When trigonal In4P2AsSb in #156 is calculated with LDA, the volume is 27.4 Å³/atom.
When rhombohedral Ba2SrRuSe6 in #148 is calculated with PBEsol, the volume is 27.9 Å³/atom.